Computed values

compound; symmetry; case; functional; remark; result
NH2/NH-terminated amorphous Si3N4 (4.3 NH2/nm², 4.3 NH/nm²); -; "band of the antisymmetric N-C stretch of CH3 bonded to N (mixed with the rock of CH3 bonded to N; the higher in wavenumber of 2 such; 3 modes per cell) at the reacting site after the step N-H* + Hf(NMe2)4 → N-Hf(NMe2)3* + HNMe2, 1.2 nm² surface cell"; DFT-PBEsol; "not checked against measurements; one small patch, and a learned potential made the glass; the product may have lower forms"; infrared band strength per cell for out-of-plane polarisation 9.2 km/mol
amorphous In-Ga-Zn-O (In:Ga:Zn = 2:3:1); -; "O atom (bonded to 1 Ga and 2 Zn; 2.90 Å from the defect) at interstitial H (charge -1; as a hydroxyl; nearest metals Ga at 2.3 Å, In at 2.8 Å, In at 2.8 Å, In at 2.9 Å and Ga at 2.9 Å)"; HSE06 on r2SCAN geometries; "such values missed their lab check; a learned potential made the glass; metals trap two of the electrons, and in HSE06 such forms are almost never as stable as charge +1; includes a lasting rearrangement of the glass"; nuclear quadrupole coupling constant C_Q of ¹⁷O 4.69 MHz
SiO2(101) (α-cristobalite, 4.9 single silanols/nm²); -; "band of the Si-O stretch of OH bonded to Si (mixed with the motion of the slab's own bonds; the lower in wavenumber of 2 such; one mode per cell) at the reacting site before the step O-HfCl3* + N2H4 → O-HfCl2(NHNH2)* + HCl (earlier: HfCl4 binds at O-H and loses Cl as HCl), 1.6 nm² surface cell"; DFT-PBEsol; such values missed their lab check in r2SCAN+rVV10; band position (harmonic approximation) 911 cm⁻¹
one NO molecule on free-standing graphene with a six-atom hole (one ring) whose 6 rim atoms are replaced by O; -; -; HSE06-D3(BJ) on r2SCAN+rVV10 geometries; "r2SCAN+rVV10 missed its lab check on the few such cases measured; partly strain, at r2SCAN+rVV10's lattice constant"; "relative energy of the membrane-crossing TS (free gas + sheet = 0) 0.040 eV; barrier to pass through the sheet from its deepest physisorption well 0.128 eV"
sulfur on the oxygen site near the a-HfO2/1L-MoS2 interface; -; layer: amorphous HfO2, distance from interface 2: 5.5 Å, bonded atoms: 3 Hf; HISS; "one site in one model; shallow levels aren't counted; a more oxidized form may be more stable; its depth differs with its charge"; "stable charge state with the Fermi level at the VBM of monolayer MoS2 4 e; stable charge state with the Fermi level at the conduction band minimum of monolayer MoS2 0.00 e"
abstraction reaction Ni(dmap)2 + CH3 -> Ni(CH3N(CH3)CH2C(CH3)O)(dmap) + CH4 (gas phase); -; dmap: 1-dimethylamino-2-propoxide; r2SCAN-D4//ωB97X-D3(BJ); the same calculation in ωB97M-V missed its lab check on transition metals' reaction enthalpies; ΔH_rxn at 298 K -74.4 kJ/mol
monoclinic HfO2; -; defect pair of oxygen-site nitrogen and hafnium-site magnesium, charge 0, spin 1/2, on the O site with 3 Hf at a mean 2.08 Å, about C1 symmetry, nucleus: Mg with 6 O at 2.01 to 2.29 Å and 1 N at 2.37 Å, part of the defect, 2.37 Å from the atom with the most spin; DD-PBE0 on HSE06 geometries; -; "magnesium-25 quadrupole coupling constant eQV_zz/h 5.61 MHz; Voronoi spin population of the atom 0.012 electrons"
4H-SiC; P63mc; B on Si's site next to S on C's site, 4H polytype, charge +1, on the Si site with 4 C at 1.88 to 1.89 Å and the C site with 4 Si at 1.88 to 1.90 Å, atom: S with 1 B at 2.07 Å and 3 Si at 2.18 to 2.19 Å, part of the defect; r2SCAN ΔSCF; such values missed their lab check, which had only other elements; "S 2p BE shift referenced to the sulfur-on-carbon defect with charge +2 -0.76 eV; initial-state term of ΔEB(S 2p) (reference: S on the C site, defect charge +2) -0.72 eV; core-hole screening contribution to the S 2p binding-energy shift with respect to substitutional S_C with charge +2 -0.04 eV"
TaSi2; P6222, No. 180; free-standing 1 nm diameter [0001] nanowire, 36 atoms/cell, cell formula Ta12Si24; DFT-r2SCAN; "this method missed its lab check on elements' work functions; partly reconstructed from the ideal cut"; electron work function 4.53 eV
step RuCl2(CO)3* + H* → RuCl(CO)3* + HCl* on Ru(0001) with a preadsorbed H coverage of 9.8 nm⁻²; -; supercell area of 1.02 nm²; harmonic transition-state theory on rev-vdW-DF2; "this method missed its lab check on clean surfaces' barriers; the barrier may be too high, as the path starts above the reactants' lowest state; the barrier may be too low, as DFT didn't follow the whole path; DFT didn't follow the whole path; may be too fast, as any rise to the separated fragments isn't counted"; "log10(kf/s⁻¹) at 200 °C, per site at unit coverages -2.2; log10(kf/s⁻¹) at 300 °C, per site at unit coverages 0.5; log10(kf/s⁻¹) at 400 °C, per site at unit coverages 2.4"
the reaction AlH(acac)* → Al(acac)* + H* on Al-terminated NiAl(100); -; acac: acetylacetonate; RPBE//rev-vdW-DF2; this method puts whole depositions too far uphill; ΔEr (each adsorbed species calculated separately) 0.30 eV
amorphous phase of LaAlO3; -; reaction La-O + CH3OH → La-OCH3 + H-O of one molecule with one La-O bond, for one 2.79 Å bond chosen for a low-energy transition state, attacked La bonded to 6 O, leaving O bonded to 4 La at 87°, 127° and 130° to that bond; r2SCAN+rVV10; "a learned potential made the glass; other bonds change too; the molecule falls apart with no barrier; the attacked bond doesn't fully break"; ZPE correction to the reaction energy (from the gas-phase molecule and pristine glass) 0.11 eV
WS2 (2H, freestanding monolayer, 2% biaxial tension) with Ti in place of one W atom; -; -; rev-vdW-DF2; "a lower bound, as the guest's own compounds aren't counted; not checked against measurements"; "neutral defect formation energy under W-rich conditions, with μ_Ti referenced to hcp Ti -0.70 eV; neutral defect formation energy under S-rich conditions, with μ_Ti referenced to hcp Ti -3.15 eV"
β-Ga2O3; C2/m, No. 12; defect pair of gallium-site zinc and gallium-site zinc, charge -1, spin 1/2, on the Ga site with 4 O at a mean 1.84 Å and the Ga site with 4 O at a mean 1.84 Å, about Cs symmetry, nucleus: Zn with 4 O at 1.89 to 1.99 Å, part of the defect, 1.99 Å from the atom with the most spin, mean of 2 alike; DD-PBE0 on HSE06 geometries; the isotropic part lacks core polarization; "a_iso(⁶⁷Zn) -13.3 MHz; ⁶⁷Zn anisotropic hyperfine constant b (A∥ = a + 2b) -1.56 MHz"
alpha-quartz GeO2; P3121, No. 152; defect pair of a hydrogen interstitial and germanium-site aluminum, charge-state-specific ground-state geometry; DFT-HSE06; not checked against measurements; "hydrostatic strain-induced shift in formation energy for charge state q = 0 at ΔV/V = -1.5% 21 meV; hydrostatic strain-induced shift in formation energy for charge state q = 0 at ΔV/V = +1.5% -23 meV; E_form(ε_biax = -2%) − E_form(ε_biax = 0), (001) plane, q = 0 39 meV; E_form(ε_biax = +2%) − E_form(ε_biax = 0), (001) plane, q = 0 -55 meV; formation energy at -1% strain under [100] uniaxial stress relative to the unstrained crystal, charge state 0, energetically most favourable orientation -10 meV; formation energy at +1% strain under [100] uniaxial stress relative to the unstrained crystal, charge state 0, energetically most favourable orientation -25 meV"
zinc-blende GaP; F-43m; As on Ga's site, charge -1, spin 1/2, about C3v symmetry, nucleus: Ga with 4 P at 2.35 to 2.37 Å, 3.14 Å from the atom with the most spin, mean of 3 alike; PBEsol on HSE06 geometries; "a mean over unlike nuclei or directions; the isotropic part lacks core polarization"; "isotropic hyperfine parameter a(⁶⁹Ga) -13.1 MHz; dipolar hyperfine coupling T(⁶⁹Ga) (A∥ = A_iso + 2T) -1.01 MHz"
initially bare anatase TiO2(001), after adsorbing 0.8 HBr per nm²; -; 1.28 nm² cell; r2SCAN+rVV10; "a rebuilt layer, which a real surface needn't reach; the starting surface has a lower form"; "initial-state mean Bader charge of the surface oxygen atoms that go on to bond 1 added H -1.10 e; ⟨q_Bader⟩ after modification, surface O coordinated by 1 added H -1.13 e; avg. O-Ti back bond length, surface before modification, intact bonds, surface O with 1 added H 2.195 Å; average backbond length to Ti after the modification for surface O bound to 1 of the added H (intact backbonds only) 1.796 Å"
zincblende InP; F-43m, No. 216; defect pair of indium-site silicon and indium-site cadmium, charge 0, Cs symmetry, atom: the defect's Si, with 4 P as neighbours; DFT-r2SCAN; further local modes may be missing; "Einstein frequency along the stiffest axis (all other atoms fixed) 353 cm⁻¹; Einstein-oscillator wavenumber ν̃_E for one atom vibrating along its second-stiffest axis in an otherwise rigid lattice 336 cm⁻¹; single-atom vibrational frequency in the softest direction with all other atoms frozen 333 cm⁻¹"
nitrogen dangling bond with two Al neighbours and one Ga neighbour plus an added F atom, near the interface of SiO2 grown on the polar faces of Al0.25Ga0.75N; -; depth 1.0 Å in the Al0.25Ga0.75N, N-polar (000-1) face against SiO2, interface 2; DFT-HSE06; "one site in one model; the passivant doesn't stay bonded at the defect; the defect moves or rebonds away from this site"; "net spin moment, q = -2 0.00 μB; nearest-neighbor distance of the F atom, to Si, charge state -2 1.804 Å; Q(F) from IAO analysis, charge state -2 -0.50 e"
Ni_i in amorphous Zr2Al2O7; -; charge 0 e, most stable site in each amorphous cell, cell-averaged; r2SCAN+rVV10 on r2SCAN geometries; "not checked against measurements; a learned potential made the glass; charge or spin leaves the guest in some cells"; "solution energy relative to bulk Ni 2.06 eV; incorporation energy relative to an isolated Ni atom -2.79 eV"
N2(ads) → 2 N(ads) on Rh(211) covered with 9.4 NH nm⁻²; -; supercell area of 1.07 nm²; harmonic transition-state theory on optB88-vdW//rev-vdW-DF2; "the same calculation in rev-vdW-DF2 missed its lab check on clean surfaces' barriers; the layer rearranges into a higher form than its reference, and a lower one may exist; the barrier may be too high, as the path starts above the reactants' lowest state"; log10 of the reverse rate coefficient in s⁻¹ per surface site at 300 °C, for unit coverages of the reacting species 6.5
isolated Mn(ads) on biaxially strained Ti(0001) (ε = −1.5%, compressive); -; -; DFT-PBEsol; "not checked against measurements; the adatom is metastable, as it's lower once it enters or rearranges the surface; a lower route may have been missed; the program warned about an electronic state; functionals disagree on its spin"; surface migration energy by the hopping mechanism, easiest direction 0.125 eV
zincblende GaAs; -; gallium-site chromium, charge 0, spin 3/2, about C3v symmetry, nucleus: As with 4 Ga at 2.45 to 2.46 Å, 6.18 Å from the atom with the most spin, mean of 6 alike; r2SCAN on HSE06 geometries; rough, as it's sensitive to the k-mesh; CQ(⁷⁵As) -9.15 MHz
Si2N2O; -; recoiling Si atom, sinoite structure, c < b < a, PKA bonded to 3 N and 1 O, 200-atom cell, 0 K, recoil along [0.4 -1 0.14], 32° from the nearest bond direction, impact parameter 0.5 Å to the Si atom 3.0 Å ahead; r2SCAN molecular dynamics; "this method missed its lab check in oxides; from the kinematics of one head-on collision with a free atom"; "minimum incident H ion energy to transfer the threshold displacement energy (any surviving defect) 402 eV; minimum incident He ion energy to transfer the threshold displacement energy (any surviving defect) 123 eV; minimum incident B ion energy to transfer the threshold displacement energy (any surviving defect) 67.0 eV; minimum incident F ion energy to transfer the threshold displacement energy (any surviving defect) 55.9 eV; minimum incident Ar ion energy to transfer the threshold displacement energy (any surviving defect) 55.5 eV; minimum incident As ion energy to transfer the threshold displacement energy (any surviving defect) 67.8 eV"